Computed values

| Crystal | Symmetry | Method | Remark | Energy of formation [eV/atom] | experimental value |
|---|---|---|---|---|---|
| silver orthoarsenate | #218 | SevenNet-0 (machine-learned potential) | - | -0.7 | formation enthalpy = -634 kJ/mol, or -0.821 eV/atom (cubic, 298 K) |
| As1 Bi3 Rh4 Ti4 | #215 | SOGGA | - | -0.6 | - |
| Cd2 Fe3 In1 | #123 | HSE06 | doubtful: it includes the strain energy of another functional's geometry | 0.3 | - |
| Ge4Sb2Se7 | R-3m | LDA | doubtful: it includes the strain energy of another functional's geometry | -0.3 | - |
| C2 Cu1 Na1 | #123 | SevenNet-0 (machine-learned potential) | - | 0.3 | - |
| Mo1 S2 Te2 Zr1 | #187 | SCAN | doubtful: it includes the strain energy of another functional's geometry | -0.7 | - |
| Co1 Ge1 Mn1 | #107 | PBEsol | - | 0.0 | - |
| chromium diphosphide | #187 | r2SCAN | - | -0.3 | - |
| Mo1 S2 Sn1 Te2 | #164 | BEEF-vdW | - | -0.2 | - |
| W2MoRh | R-3m | MACE-MPA-0 (machine-learned potential) | - | 0.2 | - |
| Ca3 O6 Ta1 | #12 | PBEsol | - | -2.9 | - |
| polar orthorhombic zirconium oxide | - | r2SCAN | doubtful: it includes the strain energy of another functional's geometry | -3.8 | ZrO2 (phase not stated): formation enthalpy = -1100.6 kJ/mol, or -3.8023 eV/atom (298 K) |